Computed values

With r2SCAN+rVV10, we obtain for F9 P1 Pb2 [P321] an energy of formation of -2.73 eV per atom.

Calculations on As1 Se3 Zr3 [P3m1] with r2SCAN yield a root-mean-square Fermi velocity of 2.21 10⁵ m/s and a ratio of the highest to the lowest plasma frequency of 7.36.

With GW (G0W0 from r2SCAN), we obtain for InS [R3m] (start: r²SCAN) a computed band gap of 1.83 eV. In experiments on InS (β, orthorhombic, Pnnm), the band gap is 2.07 eV (indirect).

With r2SCAN, we obtain for Ba1 In3 Li1 [I-4m2] a share of sunlight that a flat surface absorbs of 46 %, a plasmonic quality −ε1/ε2 at 250 nm of 0.89, a reflectance at 250 nm of 55 %, a transmittance of daylight through a film 10 nm thick of 26 %, a contrast of the reflectance between polarisations at 250 nm of 8 points and a ratio of the second-greatest to the greatest of the three principal plasma energies of 0.90.

With r2SCAN's bands fitted to HSE06's (with spin-orbit coupling), we obtain for In3 Sb1 Te3 [R3m] (temperature: 300, bands: hse06, carriers: holes, doping: 19) a band gap of the bands used, in HSE06 with spin-orbit coupling of 0.93 eV.

With r2SCAN, we obtain for B3 O6 Y1 [C2] an energy of formation of -2.93 eV per atom.

With r2SCAN+rVV10, we obtain for Ca1 H1 I1 O1 [C2/m] a change of the mean refractive index with pressure of 17.46 10⁻³ per GPa, a largest stress-optic coefficient of 16.77 per TPa and a largest acousto-optic figure of merit for longitudinal sound of 13.4 10⁻¹⁵ s³/kg.

With r2SCAN+rVV10, from the optical spectrum, we obtain for Sr2TaO4 [I4/mmm] a plasma energy of the free electrons of 3.11 eV.

Calculations on Ba2BiScO5 [I4mm] with r2SCAN yield a density of 6.67 g/cm³, an energy above competing phases of 31 meV/atom and a cohesive energy of 5.47 eV/atom.

Calculations on Cl6 Mg3 Tl2 [P-3m1] with r2SCAN+rVV10, for the best-conducting or the mean polarisation yield an energy of the lowest plasmon for the best-conducting or the mean polarisation of 2.96 eV.

Calculations on C2 Lu4 Pb1 Sb1 [P-6m2] (pair: Pb Sb) with a learned potential, in random cells that it relaxed and DFT didn't yield an ordering energy by a learned potential of -3 meV per atom.

With HSE06, we obtain for Cs1 F6 In1 Si1 [P3m1] a computed band gap of 5.29 eV.